Q: What does rev-vdW-DF2 give for the reaction IrF6* + B* → IrF5* + BF* on Ir(111) precovered with 21.3 B per nm² (1.03 nm² cell) (remark: this method missed its lab check on clean surfaces' barriers; the surface itself rearranges; the search may have missed a lower arrangement of the layer; the clean surface's value is doubtful; the barrier may be too low, as DFT didn't follow the whole path; only an estimate, as no saddle converged; it binds differently on the clean surface)?
A: The transition-state destabilisation relative to the clean surface, both energies referenced to the gas (positive = less stable) is -1.50 eV.

Q: What does rev-vdW-DF2 give for the reaction CH3CH2OH* → CH3CH2O* + H* on Rh(111) precovered with 1.3 hfac per nm² (1.57 nm² cell, hfac: hexafluoroacetylacetonate) (remark: this method missed its lab check on clean surfaces' barriers; the clean surface's cell may differ in width)?
A: The transition-state destabilisation relative to the clean surface, both energies referenced to the gas (positive = less stable) is -0.14 eV.

Q: What does RPBE//rev-vdW-DF2 give for H loss from SiH3N(CH3)2* to give SiH2N(CH3)2* and H* on the Si-terminated (10-12) facet of TaSi2 already carrying 7.9 Br adatoms per nm² (1.53 nm² cell) (remark: the layer has a lower arrangement that the search missed; the surface itself rearranges; the layer rearranges into a higher form than its reference, and a lower one may exist; may include a further rebuilding of the surface; it binds differently on the clean surface)?
A: The transition-state destabilisation relative to the clean surface, both energies referenced to the gas (positive = less stable) is 2.82 eV.

Task: estimate the r2SCAN+rVV10//rev-vdW-DF2 result for the reaction Si3H8* → SiH3SiH2SiH2* + H* on Ni/Si-terminated NiSi(111) precovered with 1.9 (EtCp) per nm² (1.54 nm² cell) (remark: the same calculation in rev-vdW-DF2 missed its lab check on clean surfaces' barriers; a lower path, on which other bonds change too, may exist; the clean surface's value is doubtful; the clean surface's cell may differ in width).
Answer: transition-state destabilisation relative to the clean surface, both energies referenced to the gas (positive = less stable) 0.69 eV

Task: estimate the r2SCAN+rVV10//rev-vdW-DF2 result for CH3CH2I* → C2H5* + I* on Mo(110) precovered with 1.7 C6H6/nm² (1.75 nm² cell) (remark: the same calculation in rev-vdW-DF2 missed its lab check on clean surfaces' barriers; the clean surface's cell may differ in width; further bonds break past the saddle; the top lies below the separated reactants or products).
Answer: transition-state destabilisation relative to the clean surface, both energies referenced to the gas (positive = less stable) -0.12 eV

Task: estimate the optB88-vdW//rev-vdW-DF2 result for RuCl4* + Si* → RuCl3* + SiCl* over Ru(0001) at an Si precoverage of 11.8 per nm² (1.02 nm² cell) (remark: the same calculation in rev-vdW-DF2 missed its lab check on clean surfaces' barriers; the layer has a lower arrangement that the search missed; the barrier may be too high, as the path starts above the reactants' lowest state; the surface itself rearranges; a lower path, on which other bonds change too, may exist; only an estimate, as no saddle converged).
Answer: transition-state destabilisation relative to the clean surface, both energies referenced to the gas (positive = less stable) 1.92 eV